Computed values

Task: estimate the r2SCAN on r2SCAN+rVV10 geometries result for one N2 molecule in BSG oxide with a 4:15 B-to-Si atomic ratio (simulation cell Si30B8O72) (most favorable site in one cell, center to nearest glass atom 3.16 Å before insertion, shortest contact after insertion 3.08 Å for N–O) (remark: not checked against measurements; the glass is a bond-switching model).
Answer: solution energy (from the free gas, negative if bound) -0.08 eV

Task: estimate the RPBE result for an ordered alloy with P on 1 of 8 N sites in TiN (Fm-3m, No. 225) (neutral Ti8N7P cell of symmetry Fm-3m, in tension along [100], other stresses relaxed).
Answer: true tensile stress (at 13.7% tensile strain) 25.3 GPa, true tensile stress (at 15% tensile strain) 25.3 GPa, true tensile stress (at 17.5% tensile strain) 25.0 GPa and true tensile stress (at 20% tensile strain) 24.4 GPa

Task: estimate the DFT-HSE06 result for N on O's site with added F near the interface of amorphous SiO2 on amorphous InGaZnO4 (model 2) (1.5 Å from interface 1 on the amorphous InGaZnO4 side) (remark: one site in one model; the defect moves or rebonds away from this site; an unsure charge correction; includes a wider rearrangement of the stack; its depth differs with its charge; not checked against measurements).
Answer: binding energy (positive if bound) relative to a free F atom (charge +4 before and after) 3.50 eV

Task: estimate the HSE06 + one-dimensional multiphonon theory result for a vacancy–C defect pair (V_{N}–C_{Si}) in β-Si3N4 (P63/m, No. 176) (N site with 3 Si ligands, mean bond length 1.74 Å, net spin moment 0 μB when the charge is -1 and 1 μB when it is -2, metastable geometry at charge -2) (remark: such values missed their lab check badly, and real capture can be far faster).
Answer: direct multiphonon capture cross-section at 300 K (electron capture at charge -1) 3e-19 cm², direct multiphonon capture cross-section at 150 K (electron capture at charge -1) 2.6e-20 cm², direct multiphonon capture cross-section at 450 K (electron capture at charge -1) 1.1e-18 cm², direct multiphonon capture coefficient at 300 K (electron capture at charge -1) 4.2e-12 cm³/s and activation energy of the capture cross-section near 300 K (electron capture at charge -1) 0.09 eV

Q: What does RPBE on rescaled r2SCAN geometries give for the Cu-C pair (Cu on Co's site and interstitial C) in cubic Co (Fm-3m, No. 225) (108-site cell, d_pair = 3.04 Å, 3 host neighbors in common, CN(C–Co) = 6) (remark: not checked against measurements)?
A: The binding energy (positive if they attract) is 0.048 eV.

Task: estimate the r2SCAN+rVV10//rev-vdW-DF2 result for atomic W on Si-terminated tetragonal WSi2(112) with 4.8 CH per nm² preadsorbed (supercell area of 1.24 nm²) (remark: the same calculation in rev-vdW-DF2 missed its lab check on clean surfaces; the layer rearranges into a higher form than its reference, and a lower one may exist).
Answer: formation energy (against W(s)) 1.19 eV and change in adsorption energy from the clean surface (positive if weaker) -0.34 eV

Task: estimate the r2SCAN+rVV10 result for the etch step *OH + *OH → *O + H2O(g) (H2O forming from OH and a neighbouring OH; once the site has reacted with 2 HF) on RuO2 (110) surface, no adsorbates (1.18 nm² supercell) (remark: r2SCAN+rVV10's magnetism here may be an artefact; the initial surface may have a lower form).
Answer: zero-point correction to the activation barrier -0.16 eV

Task: estimate the LAK on r2SCAN geometries result for an In atom (neighbours O at 2.11, 2.12, 2.13, 2.24, 2.26 and 2.34 Å; nearest metal Zn at 2.94 Å; 2.69 Å from the defect) at interstitial H (charge +1; as a hydroxyl; nearest metals Zn at 2.5 Å, Zn at 2.5 Å, In at 2.7 Å, In at 2.7 Å and In at 2.8 Å) in amorphous oxide of In and Zn in the atomic ratio 5:1 (remark: such values missed their lab check, which had only other elements; a learned potential made the glass).
Answer: quadrupole coupling C_Q of ¹¹⁵In -153 MHz and field-gradient asymmetry η 0.62